First-principles data

Q: What does PBEsol give for Cr/Hf(0001) (single adatom)?
A: The distance to the closest Hf atom at the transition state for the easiest surface hop is 2.64 angstrom, the Δz from the clean surface's topmost atom, at the saddle point of the hop with the lowest activation energy is 2.00 angstrom and the magnitude of the adatom's Hirshfeld magnetic moment (spin only) at the easiest hop's transition state is 3.78 Bohr magnetons.